Computed values

MnAgZn2 in Fm-3m, No. 225 by r²SCAN -> average net Bader charge per Mn atom 0.55 e, average net Bader charge per Ag atom -0.50 e, average net Bader charge per Zn atom -0.03 e
Gd2TeSe2 in Immm by r2SCAN+rVV10 -> average net Bader charge per Gd atom 1.83 e, average net Bader charge per Te atom -1.19 e, average net Bader charge per Se atom -1.24 e